First-principles data

transition-state theory on rev-vdW-DF2//r2SCAN+rVV10 (no better than guessing on published processes) run on clean Mo(110) vs. amorphous SiO2 with 4.1 OH/nm², initial uptake of bis(cyclopentadienyl)dimethylhafnium with no inhibitor, precursor at 10 Pa (remark: this method missed its lab check on sticking probabilities; first steps on ideal surfaces, not a film's selectivity; one patch of a glass that a learned potential made; the slab has a lower form; this approach missed its lab check on selectivity; uptake on Mo(110) may be too high) finished: log10 of the uptake rate on Mo(110) over that on SiO2 (150 °C) = 0.0, log10 of the uptake rate on Mo(110) over that on SiO2 (250 °C) = 0.1, log10 of the uptake rate on Mo(110) over that on SiO2 (350 °C) = 0.4